Calculations on the (100) surface of HfZrCN (Pmn21) (6.4 Å film) with r²SCAN+D3(BJ) (remark: doubtful: it includes the strain energy of another functional's geometry) yield a surface energy of 3.16 J/m².
With GGA-PBEsol, we obtain for a (110) film of Ga2IrLi (around 8 angstroms thick, outermost lithium swapped out for silver) a mean distance to the nearest neighbour of 2.568 Å, a height between the outermost atoms of 7.199 Å and a distance from a replaced site to the nearest atom of the rest of the film of 2.672 Å.
With GGA-PBE, we obtain for a (001) film of AuSn4 (about 10 Å thick, with Bi for the outermost Sn) a work function of 3.88 eV.
With HSE06@PBE, we obtain for a sheet of Ga6TeSe3S2 (#8) (1 monolayer) (remark: doubtful) an electron affinity of 3.62 eV.
With MACE-MPA-0 (machine-learned potential), we obtain for rutile-type RhO2 a volume of 10.9 Å³ per atom.
Calculations on a neutral Pd vacancy (site 1 of 2) in TiNi3-type ThPd3 (P63/mmc) (32-atom cell, Pd-rich) with GGA-PBEsol yield a formation energy of 1.98 eV.
Calculations on a sheet of PtSnSe4 (#12) (1 monolayer) with HSE yield a calculated smallest direct gap of 1.928 eV.
With PET-MAD-S 1.6 (machine-learned potential), we obtain for AlIn2PAs2 (010) (#8) (t_film = 6.2 Å) a surface energy of 0.75 J/m².
With GGA-PBEsol, we obtain for Ni4Co (001) (#12) (t_film = 5.2 Å) a surface energy of 2.71 J/m².
Calculations on a sheet of TaMoSe4 with r²SCAN yield a work function of 5.59 eV.
With GGA-PBE, we obtain for a (11-20) film of NiCrTe2 (around 8 angstroms thick, outermost tellurium swapped out for sulfur) (remark: doubtful) a mean distance to the nearest neighbour of 2.385 Å, a height between the outermost atoms of 6.974 Å and a distance from a replaced site to the nearest atom of the rest of the film of 2.221 Å.
Calculations on C14 Laves phase Re2Zr with revTPSS (remark: doubtful: it includes the strain energy of another functional's geometry) yield a formation energy of -0.34 eV per atom.
Calculations on Ni3Ir (11-20) (#166) (t_film = 6.5 Å) with GGA-PBE yield a mean distance to the nearest neighbour of 2.425 Å, a distance between the film's outermost nuclei of 5.136 Å and a shortest distance between two atoms of 2.367 Å.
Calculations on Cd2Zn3S4Te (#44) with AM05 (remark: doubtful: the pseudopotential, basis or grid may have caused an error) yield a volume of 23.8 Å³ per atom.
Calculations on a neutral niobium-on-aluminum antisite (site 1 of 5) in Al10WNb (#149) (36-atom supercell, referenced to the pure elements) with LDA (remark: doubtful: it includes the strain energy of another functional's geometry) yield a formation energy of -0.79 eV.
Calculations on the (001) surface of YNbO4 (P2/c) (5.3 Å film) with PW91 (remark: doubtful: it includes the strain energy of another functional's geometry) yield a surface energy of 0.80 J/m².
With RPBE, we obtain for PdSe2 (Pa-3) (remark: doubtful: it includes the strain energy of another functional's geometry) a formation energy of -0.16 eV per atom.
Calculations on a fluorine-on-oxygen substitution (site 2 of 2) in ZnCdSiO4 (#24) (substituted fraction x = 1/16) with SevenNet-0+D3(BJ) (machine-learned potential) yield a substitution energy of 0.13 eV.
Calculations on a carbon-on-nitrogen substitution (site 2 of 4) in alpha-Si3N4 (#159) (substituted fraction x = 1/16) with GGA-PBE (remark: doubtful) yield a net spin moment of the cell of 0.500 μB and a largest spin moment on one atom of 0.116 μB.
With LDA, we obtain for SnSb (100) (#123) (t_film = 15.5 Å) a density of states within about 0.2 eV of the Fermi level of 0.522 states/eV per atom.
With r²SCAN, we obtain for Al2PAs (11-20) (#160) (t_film = 3.9 Å) an electron affinity of 3.66 eV.
Calculations on beta-Sn3N4 (10-10) (t_film = 7.6 Å) with PBEsol+D3(BJ) (remark: doubtful: it includes the strain energy of another functional's geometry) yield a surface energy of 1.56 J/m².
Calculations on the (11-20) surface of Al5PAs4 (R3m) (4.0 Å film) with HSE03 yield a calculated band gap of 2.52 eV.
Calculations on FeB-type TiSi (001) (#62) (t_film = 9.9 Å) with GGA-PBE yield a work function of 4.08 eV.
Calculations on Al3Ga2P3As2 (#160) with GGA-PBE yield a lattice constant a of 3.958 Å, a lattice constant c of 48.48 Å, a density of 3.507 g/cm³, a mean distance to the nearest neighbour of 2.407 Å and a shortest distance between two atoms of 2.383 Å.
Calculations on the (0001) surface of In3Sr (P63/mmc) (5.0 Å film) with GGA-PBEsol yield a mean distance to the nearest neighbour of 3.224 Å, a distance between the film's outermost nuclei of 2.717 Å and a shortest distance between two atoms of 3.153 Å.
With GGA-PBE, we obtain for WGe (#198) a volume of 15.7 Å³ per atom.
Calculations on a neutral native silicon interstitial in GeSiCSn (#156) (36-atom host supercell) with GGA-PBEsol yield a largest shift of a host atom of 0.298 Å.
With GGA-PBEsol, we obtain for Zn4ScNaN4 (100) (#10) (t_film = 11.5 Å) a surface energy of 0.77 J/m².
Calculations on PdTh (001) (#62) (t_film = 5.8 Å) with r²SCAN yield a mean distance to the nearest neighbour of 2.825 Å, a distance between the film's outermost nuclei of 4.504 Å and a shortest distance between two atoms of 2.808 Å.
With LDA, we obtain for a sheet of SnZrS2Se2 (#6) (2 ML) a density of states within about 0.2 eV of the Fermi level of 0.191 states/eV per atom.
Calculations on GaN (10-10) (t_film = 5.5 Å) with vdW-DF2 (remark: doubtful: it includes the strain energy of another functional's geometry) yield a surface energy of 1.56 J/m².